Simulation summary

- rock-salt MgO, Li$_{Mg}$-V$_{Mg}$ associate, charge -1, spin 1, about C2v symmetry, nucleus: Mg with 6 O at 2.02 to 2.20 Å, 2.2 Å from the atom with the most spin, mean of 2 alike: r²SCAN on HSE06 geometries ²⁵Mg quadrupolar coupling constant C$_Q$ 4.75 MHz, Voronoi spin population of the atom 0.008 electrons
- h-BN in #194, Mg$_{B}$-N$_{B}$ associate, at the measured lattice, charge +2, spin 1/2, about C1 symmetry, nucleus: Mg with 4 N at 1.94 to 2.11 Å, part of the defect, 1.97 Å from the atom with the most spin: DD-PBE0 on HSE06 geometries ²⁵Mg quadrupolar coupling constant C$_Q$ -14.4 MHz, Voronoi spin population of the atom 0.000 electrons
- α-GaN, Cd$_{Ga}$-Mg$_{Ga}$ associate, charge 0, spin 1, about Cs symmetry, nucleus: Mg with 4 N at 2.02 to 2.06 Å, part of the defect, 2.06 Å from the atom with the most spin: hybrid DFT (HSE06) ²⁵Mg quadrupolar coupling constant C$_Q$ 7.44 MHz, η 0.23, Voronoi spin population of the atom 0.001 electrons, s-orbital spin population in the atom's PAW sphere -0.002 electrons, d contribution to the site's PAW-sphere spin magnetisation 0.002 electrons
- wurtzite AlN in #186, Mg$_{Al}$-Mg$_{Al}$ associate, charge -1, spin 1/2, about Cs symmetry, nucleus: Mg with 4 N at 1.99 to 2.14 Å, part of the defect, 2.14 Å from the atom with the most spin: r²SCAN on HSE06 geometries ²⁵Mg quadrupolar coupling constant C$_Q$ 15.6 MHz, Voronoi spin population of the atom 0.019 electrons
- corundum (Al$_2$O$_3$), C$_{O}$-Mg$_{Al}$ associate, charge -1, spin 1, about C1 symmetry, nucleus: Mg with 5 O at 1.93 to 2.17 Å and 1 C at 2.20 Å, part of the defect, 2.2 Å from the atom with the most spin: hybrid DFT (HSE06) ²⁵Mg quadrupolar coupling constant C$_Q$ 5.33 MHz, η 0.36, Voronoi spin population of the atom 0.057 electrons, s-orbital spin population in the atom's PAW sphere 0.006 electrons, p-projected spin magnetization within the atom's PAW sphere 0.010 electrons, d contribution to the site's PAW-sphere spin magnetisation 0.007 electrons
- c-In$_2$O$_3$, Mg$_{In}$-N$_{O}$ associate, charge +1, spin 1/2, on the In site with 6 O at a mean 2.19 Å, about C1 symmetry, nucleus: Mg with 5 O at 2.02 to 2.12 Å and 1 N at 2.34 Å, part of the defect, 2.34 Å from the atom with the most spin: r²SCAN on HSE06 geometries ²⁵Mg quadrupolar coupling constant C$_Q$ 11.2 MHz, Voronoi spin population of the atom 0.011 electrons
- C in Fd-3m, Mg on C's site next to interstitial H, charge +1, spin 1, about C3v symmetry, nucleus: Mg with 1 H at 1.58 Å and 10 C at 1.82 to 2.59 Å, part of the defect, 1.82 Å from the atom with the most spin: PBEsol on HSE06 geometries ²⁵Mg quadrupolar coupling constant C$_Q$ 16.9 MHz, Voronoi spin population of the atom 0.096 electrons